First-principles data

Crystal, Symmetry, System, Functional, Remark, Electron affinity [eV]
CaNbO4, P-1, "(110) surface, 7.5 Å film", r2SCAN, -, 2.78
Ga4In2Te5Se, -, isolated sheet, r2SCAN, doubtful, 3.54
(010)-oriented monoclinic Zn4CdSe2Te3 surface, "Cm, #8", film 6.3 angstroms in thickness, optB88-vdW, -, 3.94
(110)-oriented orthorhombic InSnAgSe3 surface, "Cmcm, #63", film 11.3 angstroms in thickness, PBEsol, -, 4.86
SrSeO3, P21/m, "(100) surface, 16.9 Å film", r2SCAN, -, 1.05
(010)-oriented monoclinic Ga2PAs surface, "P2_1/m, #11", film 9.8 angstroms in thickness, r²SCAN+SOC, -, 4.18
PtNiF2, R-3m, "(11-20) surface, 7.0 Å film", HSE06, doubtful, 4.14
(11-20)-oriented rhombohedral Zn2Cd3S2Te3 surface, "R3m, #160", film 8.5 angstroms in thickness, LDA, -, 4.13